Calculated properties

formula & space group & functional & remark & result \\
\hline
ordered Hg₀.₅Cd₀.₅S & R3m, #160 & HSE06 + SOC & - & undoped Seebeck coefficient (600 K) -662 μV/K; undoped Seebeck coefficient (900 K) -418 μV/K \\
CrB-type SrSi & Cmcm & r2SCAN + SOC & The undoped crystal's own electrons and holes change the coefficient by 10 μV/K or more up to 10²¹ per cm³ at 300 K, up to 10²¹ at 600 K and up to 10²¹ at 900 K, and the second set's often at heavier doping and lower temperature too. Those values, of which some even have their sign reversed, hang on the overlap, and on giving electrons and holes the same relaxation time. r2SCAN can close a real gap & undoped Seebeck coefficient (a, 300 K) 13 μV/K; undoped Seebeck coefficient (a, 600 K) 27 μV/K; undoped Seebeck coefficient (a, 900 K) 36 μV/K; undoped Seebeck coefficient (b, 300 K) -24 μV/K; undoped Seebeck coefficient (b, 600 K) -48 μV/K; undoped Seebeck coefficient (b, 900 K) -72 μV/K \\
Ta₂Ru₃Sn₂ & R3m, #160 & HSE06 + SOC & - & undoped Seebeck coefficient (a, 600 K) -182 μV/K; undoped Seebeck coefficient (a, 900 K) -13 μV/K; undoped Seebeck coefficient (c, 600 K) -313 μV/K; undoped Seebeck coefficient (c, 900 K) -210 μV/K \\
Ba2MgAsP & Cmc21 & HSE06 + SOC & - & undoped Seebeck coefficient (a, 900 K) -300 μV/K; undoped Seebeck coefficient (b, 900 K) -274 μV/K; undoped Seebeck coefficient (c, 900 K) -318 μV/K \\
HfPdSi & Pnma, #62 & r2SCAN + SOC & The undoped crystal's own electrons and holes change the coefficient by 10 μV/K or more up to 10²⁰ per cm³ at 300 K, up to 10²¹ at 600 K and up to 10²¹ at 900 K, and the second set's often at heavier doping and lower temperature too. Those values, of which some even have their sign reversed, hang on the overlap, and on giving electrons and holes the same relaxation time. HSE06 gives these bands no gap & undoped Seebeck coefficient (c, 300 K) -6 μV/K; undoped Seebeck coefficient (c, 600 K) -16 μV/K; undoped Seebeck coefficient (c, 900 K) -39 μV/K \\
Ge7Si25 & P1 & r2SCAN + SOC & The undoped crystal's own electrons and holes change the coefficient by 10 μV/K or more up to 10¹⁸ per cm³ at 600 K and up to 10¹⁹ at 900 K, and the second set's often at heavier doping and lower temperature too. Those values hang on the gap, and on giving electrons and holes the same relaxation time. r2SCAN usually makes a gap too narrow. HSE06 gives these bands a gap of 1.03 eV & undoped Seebeck coefficient (best conducting, 600 K) 111 μV/K; undoped Seebeck coefficient (best conducting, 900 K) 58 μV/K; undoped Seebeck coefficient (second, 600 K) -62 μV/K; undoped Seebeck coefficient (second, 900 K) -2 μV/K; undoped Seebeck coefficient (third, 600 K) -139 μV/K; undoped Seebeck coefficient (third, 900 K) -62 μV/K \\
Cu₂InAlSe₄ & I4̄, #82 & r2SCAN + SOC & The undoped crystal's own electrons and holes change the coefficient by 10 μV/K or more up to 10¹⁸ per cm³ at 600 K and up to 10¹⁹ at 900 K, and the second set's often at heavier doping and lower temperature too. Those values, of which some even have their sign reversed, hang on the gap, and on giving electrons and holes the same relaxation time. r2SCAN usually makes a gap too narrow. HSE06 gives these bands a gap of 1.42 eV & undoped Seebeck coefficient (a, 600 K) -439 μV/K; undoped Seebeck coefficient (a, 900 K) -286 μV/K; undoped Seebeck coefficient (c, 600 K) -394 μV/K; undoped Seebeck coefficient (c, 900 K) -252 μV/K \\
Ag₂ZnSiTe₄ & I4̄2m, #121 & r2SCAN + SOC & The undoped crystal's own electrons and holes change the coefficient by 10 μV/K or more up to 10¹⁸ per cm³ at 600 K and up to 10¹⁹ at 900 K, and the second set's often at heavier doping and lower temperature too. Those values, of which some even have their sign reversed, hang on the gap, and on giving electrons and holes the same relaxation time. r2SCAN usually makes a gap too narrow. HSE06 gives these bands a gap of 0.75 eV & undoped Seebeck coefficient (a, 300 K) -304 μV/K; undoped Seebeck coefficient (a, 600 K) -216 μV/K; undoped Seebeck coefficient (a, 900 K) -158 μV/K; undoped Seebeck coefficient (c, 300 K) -361 μV/K; undoped Seebeck coefficient (c, 600 K) -178 μV/K; undoped Seebeck coefficient (c, 900 K) -106 μV/K \\
PtSnSe₄ & C2/m, #12 & r2SCAN + SOC & The undoped crystal's own electrons and holes change the coefficient by 10 μV/K or more up to 10¹⁹ per cm³ at 900 K, and the second set's often at heavier doping and lower temperature too. Those values hang on the gap, and on giving electrons and holes the same relaxation time. r2SCAN usually makes a gap too narrow. HSE06 gives these bands a gap of 0.99 eV & undoped Seebeck coefficient (600 K) 64 μV/K; undoped Seebeck coefficient (900 K) 48 μV/K \\
alpha-Mg₃Bi₂ & P3̄m1, #164 & r2SCAN + SOC & The undoped crystal's own electrons and holes change the coefficient by 10 μV/K or more up to 10²⁰ per cm³ at 300 K, up to 10²⁰ at 600 K and up to 10²⁰ at 900 K, and the second set's often at heavier doping and lower temperature too. Those values, of which some even have their sign reversed, hang on the overlap, and on giving electrons and holes the same relaxation time. r2SCAN can close a real gap. HSE06 gives these bands no gap & undoped Seebeck coefficient (300 K) -49 μV/K; undoped Seebeck coefficient (600 K) -76 μV/K; undoped Seebeck coefficient (900 K) -91 μV/K \\
SrWON₂ & P1, #1 & r2SCAN + SOC & The undoped crystal's own electrons and holes change the coefficient by 10 μV/K or more up to 10¹⁹ per cm³ at 900 K, and the second set's often at heavier doping and lower temperature too. Those values hang on the gap, and on giving electrons and holes the same relaxation time. r2SCAN usually makes a gap too narrow. HSE06 gives these bands a gap of 1.41 eV & undoped Seebeck coefficient (600 K) -184 μV/K; undoped Seebeck coefficient (900 K) -137 μV/K \\
IrSF & P3m1 & r2SCAN + SOC & The undoped crystal's own electrons and holes change the coefficient by 10 μV/K or more up to 10¹⁸ per cm³ at 900 K, and the second set's often at heavier doping and lower temperature too. Those values hang on the gap, and on giving electrons and holes the same relaxation time. r2SCAN usually makes a gap too narrow. HSE06 gives these bands a gap of 1.90 eV & undoped Seebeck coefficient (a, 600 K) -172 μV/K; undoped Seebeck coefficient (a, 900 K) -102 μV/K; undoped Seebeck coefficient (c, 600 K) 351 μV/K; undoped Seebeck coefficient (c, 900 K) 181 μV/K \\
BiSnBS₄ & P2₁, #4 & r2SCAN + SOC & - & undoped Seebeck coefficient (900 K) 150 μV/K \\
tetragonal TmAgTe₂ & - & hybrid DFT (HSE06) & - & undoped Seebeck coefficient (a, 900 K) 348 μV/K; undoped Seebeck coefficient (c, 900 K) -210 μV/K \\
Ag₂In₂Te₃Se & C2, #5 & r2SCAN + SOC & The undoped crystal's own electrons and holes change the coefficient by 10 μV/K or more up to 10¹⁸ per cm³ at 600 K and up to 10¹⁹ at 900 K, and the second set's often at heavier doping and lower temperature too. Those values, of which some even have their sign reversed, hang on the gap, and on giving electrons and holes the same relaxation time. r2SCAN usually makes a gap too narrow. HSE06 gives these bands a gap of 0.79 eV & undoped Seebeck coefficient (third, 300 K) -536 μV/K; undoped Seebeck coefficient (third, 600 K) -259 μV/K; undoped Seebeck coefficient (third, 900 K) -174 μV/K \\
LiYCu₂P₂ & P3̄m1, #164 & HSE06 + SOC & - & undoped Seebeck coefficient (300 K) -13 μV/K; undoped Seebeck coefficient (600 K) -20 μV/K; undoped Seebeck coefficient (900 K) -22 μV/K \\